Cs2GaAcI6 (space group C2/m) was studied in r2SCAN+rVV10, where its calculated smallest direct gap equals 3.09 eV and its calculated band gap with SOC equals 2.97 eV.